| crystal | system | functional | remark | activation barrier (from the adsorbed state) [eV] | transition-state energy (relative to the separated reactants) [eV] | reverse barrier (from the adsorbed products) [eV] | overall barrier (largest rise from any state to a later one, desorption included) [eV] |
|---|---|---|---|---|---|---|---|
| Si0.5Ge0.5(100) with each Si–Ge dimer capped by OH at Si and H at Ge, alternating sides along the row | etch step (*Ge)(*GeH)(*Si)Si(OH) + HF(g) + H2O(g) → (*Ge)(*GeH)(*Si)SiF + H2O(g) + H2O(g) (HF replacing OH, with H2O as the proton's relay), target Si bound before the step to O at 1.66 Å, another Si at 2.36 Å and two Ge neighbours at 2.40 and 2.47 Å, 1.66 Å bond severed, in-plane cell area 1.22 nm² | HSE06-D3(BJ)//r2SCAN+rVV10 | r2SCAN+rVV10 missed its lab check on barriers; one random arrangement of the alloy; the saddle covers only part of the step | 0.61 | -0.61 | 0.46 | 0.87 |
| hydroxylated α-cristobalite SiO2(101) with 4.9 single silanols per nm² | reaction O-HfCl3* + H2S → O-HfCl2(SH)* + HCl (co-reactant's ligand exchange; following O-H* + HfCl4 → O-HfCl3* + HCl; the grafted Hf is bonded to one O and one OH of the surface), 1.63 nm² supercell | RPBE//r2SCAN+rVV10 | r2SCAN+rVV10 missed its lab check on barriers; a higher saddle may lie on the way; a lower path may exist; the saddle covers only part of the step; the saddle may be that of another motion | 1.10 | 1.07 | 0.20 | 1.10 |